First-principles data

* H/Si(100)-(2×1) at 1 ML coverage (one H on each dimerized Si), band of the C-H stretch of CH2 bonded to C and N (the 2nd highest in wavenumber of 4 such; 3 modes per cell) at the reacting site after the step Si-H* + Hf(NEt2)4 → Si-Hf(NEt2)3* + HNEt2, 1.2 nm² cell: r²SCAN+rVV10 (remark: the product may have lower forms) intensity-weighted centroid of the harmonic frequencies 2948 cm-1, 0→1 transition wavenumber (Morse oscillator estimate) 2811 cm-1, harmonic frequency ω of the deuterated analog (D for H) 2170 cm-1
* zincblende InP, $\mathrm{H_{i}}$-$\mathrm{N_{P}}$, charge 0, C3v symmetry, local vibrational mode: the 2nd highest of 4, a bend or wag of H across its bond to N, 2-fold degenerate: PBEsol at r²SCAN's lattice harmonic vibrational frequency (64-site supercell, single k-point) 833 cm-1
* wurtzite AlN [P6$_{3}$mc], $\mathrm{N_{i}}$-$\mathrm{Y_{Al}}$, charge +3, C1 symmetry, local vibrational mode: the highest of 2, mainly a stretch of N-N: DFT (r2SCAN) (remark: the structure may be metastable in r2SCAN) harmonic frequency 1518 cm-1, ν̃_harm (¹⁴N → ¹⁵N at the defect's N) 1491 cm-1, harmonic vibrational wavenumber after ¹⁴N → ¹⁵N isotopic substitution of one N atom 1.25 Å from the defect's N 1495 cm-1
* β-Si$_{3}$N$_{4}$(0001) surface terminated with 6.0 NH$_{2}$ and 6.0 NH per nm², band of the N-H stretch of NH bonded to Hf and N (one mode per cell) at the reacting site after the step N-HfCl3* + N2H4 → N-HfCl2(NHNH2)* + HCl (earlier: HfCl4 binds at N-H and loses Cl as HCl), 1.5 nm² cell: rev-vdW-DF2 (remark: such values missed their lab check in r2SCAN+rVV10; the product may have lower forms) harmonic vibrational frequency 3358 cm-1
* bare hexagonal-structure La$_{2}$O$_{3}$(0001) slab, band of the rock of CH3 bonded to Si (the higher in wavenumber of 2 such; 2 modes per cell) at the reacting site after the step SiMe3(NMe2) → SiMe3* + NMe2*, 1.2 nm² cell: DFT (PBEsol) (remark: such values missed their lab check in r2SCAN+rVV10; the product may have lower forms) intensity-weighted centroid of the harmonic frequencies 824 cm-1
* zincblende Si$_{0.5}$Ge$_{0.5}$, $\mathrm{O_{i}}$-$\mathrm{P_{Ge}}$, an ordered alloy, charge +1, Cs symmetry, local vibrational mode: the highest of 7, mainly a stretch of Si-O: HSE06 at r²SCAN's lattice harmonic vibrational frequency (64-site supercell, single k-point) 1054 cm-1
* hydroxyl-covered (0001) face of alpha-Al$_{2}$O$_{3}$ with 15.3 bridged OH groups/nm², band of the O-H stretch of weakly hydrogen-bonded OH bonded to two Al (one mode per cell) at the reacting site after the step O-H* + Hf(MeCp)2Me(OMe) → O-Hf(MeCp)2(OMe)* + CH4, 1.4 nm² cell: rev-vdW-DF2 (remark: such values missed their lab check in r2SCAN+rVV10; the product may have lower forms) harmonic vibrational frequency 3666 cm-1
* Q³ α-cristobalite SiO$_{2}$(101) surface (4.9 SiOH nm⁻²), gain peak (mostly the O-H stretch of OH bonded to Ru and Si) in the infrared difference spectrum (after less before, reacting groups only, field normal to the surface, 20 cm-1 line width) of the step O-Ru(C5H5)* + HCOOH → O-Ru(O2CH)* + CpH (earlier: RuCp2 binds at O-H and loses Cp as CpH), 1.6 nm² cell: r²SCAN+rVV10 (remark: such values missed their lab check in r2SCAN+rVV10; the product may have lower forms) harmonic vibrational frequency 3770 cm-1
* hydroxylated monoclinic HfO2(-111), with 2.3 terminal OH and 2.3 bridging OH per nm², gain peak (mostly the O-H stretch of OH bonded to two Hf) in the infrared difference spectrum (after less before, reacting groups only, field normal to the surface, 20 cm-1 line width) of the step O-MoF5* + H2O → O-MoF4(OH)* + HF (earlier: MoF6 binds at O-H and loses F as HF), 1.3 nm² cell: r²SCAN+rVV10 (remark: such values missed their lab check in r2SCAN+rVV10; other bonds also changed, which the equation doesn't show; the product may have lower forms) harmonic vibrational frequency 3846 cm-1
* Ru(0001) (clean), band of the symmetric Ru-Si stretch of SiH bonded to three Ru (mixed with the wag of H bonded to Ru and Si; one mode per cell) at the reacting site before the step Cl* + SiH3* → SiH3Cl (earlier: SiH3Cl dissociates at its bond to Cl), 1.0 nm² cell: r²SCAN+rVV10 (remark: such values missed their lab check in r2SCAN+rVV10) harmonic vibrational frequency 409 cm-1
* HfZrO4 [Pc], Si on Hf's site next to Si on Hf's site, polar orthorhombic phase, Hf and Zr in alternate (001) planes, charge 0, C1 symmetry, local vibrational mode: the 2nd highest of 3 found about its light atoms, mainly a stretch of O-Si: HSE06 at r²SCAN's lattice (remark: its lab check passed, but had no case like this; may lie within the host's longitudinal optical band) harmonic vibrational frequency (96-site supercell, single k-point) 815 cm-1
* Ge(100)-(2×1):H,SH (one of each per dimer, SH at the same end of every dimer in a row), band of the symmetric N-C stretch of CH3 bonded to N (3 modes per cell) at the reacting site after the step S-H* + Hf(NMe2)4 → S-Hf(NMe2)3* + HNMe2, 1.3 nm² cell: rev-vdW-DF2 (remark: the product may have lower forms) intensity-weighted centroid of the harmonic frequencies 939 cm-1